Calculated properties

WC predicts that K2TiBr4I2 (C2/m) (at 3 GPa) has a hole conductivity effective mass (directional harmonic mean) of 0.764 m_0. PBEsol+D3(BJ) gives C<sub>22</sub>H<sub>12</sub>N<sub>2</sub>O<sub>2</sub>S (P-1, No. 2) (at 1.5 GPa) (remark: doubtful) a hole conductivity effective mass (directional harmonic mean) of 5.432 m_0. SG4 predicts that ZnTe (F-43m) (+3.38% shear strain between [110] and [001]) has a hole conductivity effective mass (directional harmonic mean) of 0.199 m_0, an energy relative to the unstrained structure of 3.079 meV atom⁻¹ and a τ<sub>shear</sub> of 1.054 GPa. As measured, unstrained ZnTe (zinc blende, F-43m) has a hole mass of 0.6 m_e (single value). DFT-PBEsol gives Na<sub>2</sub>CsAs (Fm-3m, No. 225) a hole conductivity effective mass (directional harmonic mean) of 0.188 m_0, a G<sub>Hill</sub> of 4.02 GPa, an aggregate Young's modulus Y (VRH) of 11.34 GPa, an elastic stiffness coefficient c<sub>11</sub> of 42.66 GPa and an elastic stiffness coefficient c<sub>12</sub> of 10.48 GPa.